crystal  symmetry  case  theory  volume [Å³ per atom]
orthorhombic SnGe2SiO8  Cmmm  under uniaxial strain of -1.6% in the [010] direction  DFT-r2SCAN  9.5
Y2FeC  Immm  spins ferromagnetic  AM05  20.1
rhombohedral K4MgAsP  R3m  -  DFT-PBEsol  36.6
tetragonal Mn8Cr  I4/mmm  -  PET-OMat-S (machine-learned potential)  11.2